Computed values

When trigonal HfTaGaC (P-3m1, trigonal) (-1% biaxial strain parallel to (11-20)) is calculated with PET-MAD-S 1.6 (machine-learned potential), the cell volume per atom is 15 Å^3/atom.
We ran PBEsol on CsAcTeSe (R3m) and found that its enthalpy of formation is -1.6 eV/atom.
We ran HSE06 on Co2FeSi (Fm-3m) (-2.4% uniaxial strain along [001]) (remark: without LO-TO splitting) and found that its highest-frequency Γ mode without LO–TO splitting is 336 cm-1.
When tetragonal ScPd5S (P4/mmm, tetragonal) is calculated with SevenNet-l3i5 (machine-learned potential), the lowest zone-center optical phonon frequency (negative if imaginary) is 80.20 cm-1.
We ran TM on orthorhombic PdCdAu2 (F222, orthorhombic) and found that its theoretical band-gap energy is 0.0 eV.
We ran HSE06 on cubic Ba2FeInO6 (Fm-3m, cubic) (remark: not the ground state) and found that its cell volume per atom is 13 Å^3/atom.
When rhombohedral TeS3 (R-3c, rhombohedral) is calculated with HSE12, the cell volume per atom is 21 Å^3/atom.
When orthorhombic AgCd2GaTe4 (Pmn2_1, orthorhombic) is calculated with HSE06, the effective mass of electrons is 0.10 m₀.
We ran PET-OMAD-S (machine-learned potential) on tetragonal MgCdZn2S4 (P-42m, tetragonal) (-1% biaxial strain parallel to (001)) (remark: without LO-TO splitting) and found that its highest-frequency Γ mode without LO–TO splitting is 362 cm-1.
When tetragonal ScPtAu (I4mm, tetragonal) is calculated with SCAN, the DOS within ~0.2 eV of EF is 0.454 states/eV per atom and the mean carrier speed at the Fermi energy is 5.226 10⁵ m/s.
We ran PBEsol on rhombohedral InAl4PAs4 (R3m, rhombohedral) (-0.75% [0001] uniaxial strain) and found that its strain energy is 0.497 meV atom⁻¹ and its σ_uniaxial (tensile > 0) is -0.909 GPa.
When hexagonal PtZnIn2 (P6_3/mmc, hexagonal) is calculated with r2SCAN, the cell volume per atom is 19 Å^3/atom.
We ran r2SCAN+SOC on tetragonal SnSiP2 (I-42d, tetragonal) and found that its cell volume per atom is 22 Å^3/atom.
When monoclinic Zr8AgAuIn2 (C2/m, monoclinic) (+2% biaxial strain parallel to (001)) is calculated with HISS+SOC, the DOS within ~0.4 eV of EF is 0.751 states/eV per atom and the avg. in-plane stress (+ = tension) is -1.907 GPa.
We ran PBEsol on rhombohedral MgPb3SnS5 (R3m, rhombohedral) (-1.2% [0001] uniaxial strain) and found that its lowest zone-center optical phonon frequency (negative if imaginary) is 36.26 cm-1.
We ran LDA on tetragonal Cr8Al3B (P422, tetragonal) and found that its enthalpy of formation is 0.2 eV/atom.